First-principles data

slab model of the monoclinic ZrO2 (001) surface (P21/c, free-standing, 6 cation layers), 2×1 lateral cell (54 Å²), no adsorbates, 1 substitutional Hf at Zr sites, dopants in the subsurface cation layer; r²SCAN on r²SCAN+rVV10 geometries (remark: not checked against measurements); solution energy (taking up monoclinic HfO2 and giving off monoclinic ZrO2): -0.007 eV per Hf; E_vac offset change vs. undoped film (dopant-side face − far face): 0.02 eV